DFT results

compound  space group  case  functional  N(E) within ~0.4 eV of EF [states/eV per atom]
Zr2Ti2Hf3Si5  C2  at 3 GPa  r²SCAN+rVV10  0.612